Calculated properties

RPBE at r2SCAN's lattice gives the Mg_In-Si_In complex in zinc blende InP (space group F-43m) (charge 0, Cs symmetry, local vibrational mode: the 3rd highest of 12 found about its light atoms) (remark: further local modes may be missing) a harmonic wavenumber (64-site cell, one k-point) of 408 cm-1. PBEsol predicts that the band of the antisymmetric Ti-Cl stretch of Cl bonded to Rh and Ti (one mode per cell) at the reacting site before the step TiCl3* → TiCl2* + Cl* (earlier: TiCl4 dissociates at its bond to Cl) on adsorbate-free Rh(111) (1.0 nm² per periodic cell) (remark: not checked against measurements) has an infrared intensity (per cell, field normal to the surface) of 0.1 km/mol. r2SCAN+rVV10 predicts that vacancy-compensated Ga-doped ZrO2 in the antipolar Pbca structure, 6.25% Ga on cation sites, 1.56% V_O on O sites (polar-phase (001) in-plane lattice, ε∥ = -2%, this phase in its lowest-energy epitaxial orientation, single quasirandom Zr30Ga2O63 supercell) (remark: not checked against measurements) has a shortest edge of the pseudocubic cell of 4.950 Å, a middle edge of the pseudocubic cell of 5.156 Å and a longest edge of the pseudocubic cell of 5.247 Å. r2SCAN ΔSCF on r2SCAN+rVV10 geometries predicts that a Cl atom (bonded to Mo, and to Ti of the surface; Cl-Mo 2.43 Å, Cl-surface Ti 2.65 Å) of intact adsorbed MoOCl4 on bare, unpassivated (101) surface of the anatase polymorph of TiO2 (adsorption density 0.86 nm⁻²) (remark: its lab check passed, but had no case like this; partly dissociated, with a bond stretched by over 18%; at best metastable, as a reacted form is lower) has a core-level Cl 2p3/2 binding energy (from the vacuum level of the adsorbate-free surface, calibrated to one measured line) of 204.10 eV. RPBE gives grain-boundary diffusion of Ta along the (11-21)[1-100] symmetric tilt boundary of hcp Ru (remark: the same calculation in r2SCAN missed its lab check) a migration barrier of the pair of substitutional Ta and a vacancy on Ru sites (along [1-100]) of 1.46 eV and a migration barrier of the pair of substitutional Ta and a vacancy on Ru sites (along [11-2-6]) of 1.46 eV. r2SCAN predicts that an O atom (bonded to 1 In, 1 Ga and 2 Zn; 2.38 Å from the defect) at an O vacancy with one H 2.9 Å away (charge -1; as H on metal; the missing O was bonded to 1 Ga and 3 Zn; the metals nearest to the vacant site are Zn at 1.7 Å, Ga at 1.7 Å, Zn at 1.7 Å, Zn at 2.6 Å and Zn at 2.9 Å) in a-InGaZnO (In:Ga:Zn = 1:3:6) (remark: not checked against measurements; a learned potential made the glass; metals trap two of the electrons, and in HSE06 such forms are almost never as stable as charge +1; without the cell's charged background, about 0.2 eV higher per unit of positive charge; with the core hole its sign may differ) has an initial-state O 1s binding-energy shift (relative to its element's mean in the defect-free film) of 0.64 eV and an initial-state O 1s binding-energy shift (relative to the same atom without the defect) of -0.05 eV. r2SCAN ΔSCF on r2SCAN+rVV10 geometries predicts that a surface Ge atom (bonded to Si and 2 Ge, and to Mo of the adsorbate; 0.5 Å below the adsorbate-free surface's top heavy atom) beside intact adsorbed MoO2Cl2 on pristine Si0.5Ge0.5(100) with buckled dimers in a p(2×2) arrangement (adsorption density 0.82 nm⁻²) (remark: its lab check passed, but had no case like this; one random arrangement of the alloy; a 3p hole stands in for the 3d one; at best metastable, as a reacted form is lower) has a core-level Ge 3d5/2 binding energy (from the vacuum level of the adsorbate-free surface, calibrated to one measured line) of 33.86 eV, a core-level Ge 3d5/2 binding-energy shift (relative to the substrate's own line) of -0.06 eV, an initial-state part of the Ge 3d5/2 shift (relative to the substrate's own line) of 0.09 eV and a final-state (screening) part of the Ge 3d5/2 shift (relative to the substrate's own line) of -0.15 eV. ωB97M-V/SMD//B3LYP-D4 with no outer waters predicts that aqueous-phase [La(SO4)(H2O)8]+ (capped square antiprismatic, singlet, ligand bound by 1 sulfuryl O; ligand, in any protonation state: sulfate) has an intrinsic atomic orbital charge on La of 1.70 e, an intrinsic atomic orbital charge on the SO4 ligand of -1.59 e, a mean intrinsic atomic orbital charge per water ligand of 0.11 e and an intrinsic atomic orbital charge on the most positive H of 0.426 e. binary-encounter-Bethe (BEB) theory on G0W0 levels//ωB97X-D3(BJ) gives gaseous ZnMe2(PH3) (name: dimethyl(phosphine)zinc) (remark: not checked against measurements) a total electron-impact ionization cross section at 10 eV of 0.163 Å², a total electron-impact ionization cross section at 12 eV of 0.760 Å², a total electron-impact ionization cross section at 15 eV of 2.43 Å², a total electron-impact ionization cross section at 20 eV of 5.88 Å², a total electron-impact ionization cross section at 30 eV of 10.7 Å² and a total electron-impact ionization cross section at 50 eV of 14.3 Å². r2SCAN predicts that an O atom (bonded to 4 Zn; 2.97 Å from the defect) at interstitial H (charge -1; as a hydroxyl; nearest metals Zn at 2.4 Å, Ga at 2.4 Å, Zn at 2.4 Å, Zn at 2.7 Å and Ga at 3.1 Å) in amorphous In-Ga-Zn oxide (In:Ga:Zn = 2:1:3) (remark: such values missed their lab check; a learned potential made the glass; it may ionize in a larger cell; metals trap two of the electrons, and in HSE06 such forms are almost never as stable as charge +1) has a quadrupole coupling C_Q of ¹⁷O of 2.68 MHz and a field-gradient asymmetry η of 0.23. PBEsol predicts that the band of the wag of SnH2 bonded to Ge (one mode per cell) at the reacting site after the step SnH4(g) → SnH3* + H* (at neighbouring atoms of two dimers in one row (bare Si and bare Ge)) on bare Si(001)-2×1 (2.4 nm² per periodic cell) (remark: the product may have lower forms) has a harmonic wavenumber of 424 cm-1. HSE06 on r2SCAN geometries gives an O atom (bonded to 4 In; 2.88 Å from the defect) at an O vacancy holding one H (charge +1; as H on metal; the missing O was bonded to 3 In; nearest metals In at 2.1 Å, In at 2.2 Å, In at 2.2 Å, In at 3.0 Å and In at 3.5 Å) in a-InGaZnO (In:Ga:Zn = 4:1:1) (remark: such values missed their lab check; a learned potential made the glass) a quadrupole coupling C_Q of ¹⁷O of 2.12 MHz.